DFT results

## monoclinic As2 La2 S1 Sc4 (Cm, No. 8), under biaxial strain of -0.8% in the (001) plane
r²SCAN results
remark: doubtful: the average over energy may be far from the value at the Fermi level itself, and can even change the other way
density of states within about 0.2 eV of the Fermi level: 0.855 states/eV per atom

## orthorhombic Hf3 Sn1 (Cmcm, No. 63)
GGA-PBEsol results
density of states within about 0.2 eV of the Fermi level: 0.727 states/eV per atom

## orthorhombic Co7 Ti2 (Fmmm, No. 69)
LDA results
density of states within about 0.2 eV of the Fermi level: 1.516 states/eV per atom
spin polarisation near the Fermi level: -54.85 %
largest spin moment on one atom: 1.191 μB

## monoclinic Cu2 Ni3 Sn2 (C2/m, No. 12), under biaxial strain of +1.5% in the (001) plane
GGA-PBEsol results
density of states within about 0.2 eV of the Fermi level: 0.617 states/eV per atom
energy relative to the unstrained cell: 3.157 meV/atom
mean in-plane stress, positive in tension: 2.297 GPa